Simulation summary

At the DFT (LDA) level, Ti3Nb3Pb2 (R32) shows a mean atomic volume of 18 Å³/atom. At the DFT (r2SCAN) level, Au₆CdPt (I4/mmm) shows a mean atomic volume of 17 Å³/atom. At the DFT (r2SCAN) level, Ca2AuO2I (R-3m) (-0.75% biaxial strain in the (10-10) plane) shows a mean atomic volume of 21 Å³/atom. At the DFT (PBEsol) level, KLa₂NbO₆ (R3) shows a mean atomic volume of 16 Å³/atom.